Task: estimate the r²SCAN+rVV10 result for IrCu4Ag4 (I4/mmm).
Answer: average DOS within approximately ±0.2 eV of the Fermi level 0.372 states/eV per atom

Q: What does r2SCAN meta-GGA give for cubic molybdenum phosphide (MoP2) (Pa-3)?
A: The ρ is 4.811 g cm⁻³, the average nearest-neighbour interatomic distance is 2.297 Å, the unit cell dimension a is 6.018 Å and the closest interatomic contact involving molybdenum is 2.542 Å.